gaseous WOCl4⁺, doublet, cation of: tetrachlorooxotungsten; ωB97X-D3(BJ); maximum Cl-W-O angle 105 deg
gaseous WCl4(OH)⁺, singlet, cation of: tetrachloro(hydroxo)tungsten; ωB97X-D3(BJ); maximum Cl-W-O angle 179 deg
gaseous WOCl4(OMe2), name: tetrachloro(dimethyl ether)oxotungsten; ωB97X-D3(BJ); maximum Cl-W-O angle 99 deg; bond angle ∠(O–W–O) 179 deg